Computed values

When a Zn atom (neighbours O at 1.92, 1.96 and 2.15 Å; H at 1.61 Å; nearest metal Zn at 2.83 Å; 1.61 Å from the defect) at interstitial H (charge -1; as H on metal; nearest metals Zn at 1.6 Å, Zn at 1.7 Å, Zn at 2.9 Å, Zn at 3.1 Å and In at 3.3 Å) in low-density a-InGaZnO4 (ρ = 5.53 g/cm³) is calculated with HSE06 on r2SCAN geometries (remark: such values missed their lab check; a learned potential made the glass; usually not the lowest form at this charge), the ⁶⁷Zn C_Q is 25.7 MHz and the electric-field-gradient (EFG) asymmetry η is 0.55.